Q: What does PBEsol on rescaled r2SCAN geometries give for one sulfur atom captured by a single vacancy in Ti (space group P6_3/mmc) (vacancies in thermal equilibrium, S2 partial pressure of 1 bar, neglecting compound formation) (remark: not checked against measurements; beyond the dilute limit, so only a formal value)?
A: The log10 of the sulfur solubility (atoms per host atom) at 100 °C is 25.7, the log10 of the sulfur solubility (atoms per host atom) at 400 °C is 12.4 and the log10 of the sulfur solubility (atoms per host atom) at 800 °C is 6.3.